{"formula": "Li4PtRhO6", "sg": "C2", "xc": "DFT-r2SCAN", "electron density-of-states effective mass [m₀]": 14, "conduction band effective density of states N_c at room temperature [per cm³]": 1.3e+21, "energy offset of the next same-spin conduction band [eV]": 2.01, "hole effective mass m_h* [m₀]": 5.8, "hole DOS effective mass [m₀]": 7.9, "effective density of states in the valence band at room temperature [per cm³]": 5.6e+20}
{"formula": "Ca5PdO6", "sg": "C2/m", "xc": "DFT-r2SCAN", "electron density-of-states effective mass [m₀]": 33, "conduction band effective density of states N_c at room temperature [per cm³]": 4.8e+21, "energy offset of the next same-spin conduction band [eV]": 0.00, "hole DOS effective mass [m₀]": 30, "effective density of states in the valence band at room temperature [per cm³]": 4e+21, "ΔE to next VB (same spin) [eV]": 0.00}
{"formula": "Rb2CaPbF6", "sg": "Fm-3m", "xc": "DFT-r2SCAN", "electron density-of-states effective mass [m₀]": 7.9, "conduction band effective density of states N_c at room temperature [per cm³]": 5.6e+20, "CB1–CB2 separation [eV]": 0.56, "hole effective mass m_h* [m₀]": 1.7, "hole DOS effective mass [m₀]": 4.0, "effective density of states in the valence band at room temperature [per cm³]": 2e+20}
{"formula": "Cr2S3", "sg": "P-3", "xc": "DFT-r2SCAN", "electron density-of-states effective mass [m₀]": 0.91, "conduction band effective density of states N_c at room temperature [per cm³]": 2.2e+19, "energy offset of the next same-spin conduction band [eV]": 0.00, "absolute energy difference between the majority- and minority-spin conduction band edges [eV]": 0.50, "hole effective mass m_h* [m₀]": 1.6, "hole DOS effective mass [m₀]": 4.1}